DFT results

crystal  space group  system  functional  remark  result
Ag2PdO2(1 1 0) slab  No. 12  d_slab = 8.5 Å  r²SCAN  -  electron affinity χ 5.4 eV
SrV4O10  No. 2  point defect Pt_{V} (site 3 of 4), site fraction 1/8  r2SCANh  doubtful  theoretical maximum bandgap in the neighbourhood of the Fermi energy 1.349 eV